When BaLaSb (space group I4/mmm) is calculated with DFT-HSE06, the N(E) within ~0.4 eV of E$_F$ is 0.889 states/eV per atom. When V$_\text{La}$ (q = 0) (6-fold site) in La$_5$GaAl$_2$ (space group I4/mcm) (32-atom cell) is calculated with SOGGA, the N(E) within ~0.4 eV of E$_F$ is 1.087 states/eV per atom. When Au$_\text{Hf}$ (q = 0) in HfAuAl (space group P$\bar{6}$m2) (36-atom cell) is calculated with DFT-PBEsol, the N(E) within ~0.4 eV of E$_F$ is 0.503 states/eV per atom. We ran DFT (LDA) on Sb$_\text{Al}$ in Co$_2$AlSi$_2$ (space group P$\bar{3}$m1) (1 in 6) and found that its N(E) within ~0.4 eV of E$_F$ is 0.280 states/eV per atom. When Ta2NbMo5 (space group I4/mmm) is calculated with HSEsol, the N(E) within ~0.4 eV of E$_F$ is 0.448 states/eV per atom. We ran r2SCAN+rVV10 on Y8GeP3Te4 (space group R-3m) and found that its N(E) within ~0.4 eV of E$_F$ is 0.308 states/eV per atom. We ran DFT-PBEsol on FeNi2GeO6 (space group R3) and found that its N(E) within ~0.4 eV of E$_F$ is 0.403 states/eV per atom, its spin polarisation of the electronic states near the Fermi level is -35.37 % and its maximum atom-resolved spin moment is 3.686 Bohr magnetons. We ran DFT-HSE06 on SrMgPd$_2$Ga (space group I$\bar{4}$m2) and found that its N(E) within ~0.4 eV of E$_F$ is 0.395 states/eV per atom. When Zr2Ti2Te3Se4S (space group Pm) is calculated with r2SCAN+D3(BJ), the N(E) within ~0.4 eV of E$_F$ is 0.298 states/eV per atom and the ΔE$_{mix}$ vs. P2/m ZrTiSe$_2$S$_2$ and P2/m ZrTiTe$_2$Se$_2$ is 11.13 meV atom⁻¹. When TiSiGe (space group Fdd2) is calculated with TPSS, the N(E) within ~0.4 eV of E$_F$ is 0.362 states/eV per atom. We ran DFT-PBEsol on Ge substituting for Al (site 2 of 3) in Ba7Al10 (space group R-3m) (1 in 20) and found that its N(E) within ~0.4 eV of E$_F$ is 0.528 states/eV per atom. We ran DFT-PBEsol on a neutral Sn vacancy in La2SnGe2 (space group P4/mbm) (30-atom cell) and found that its N(E) within ~0.4 eV of E$_F$ is 0.460 states/eV per atom.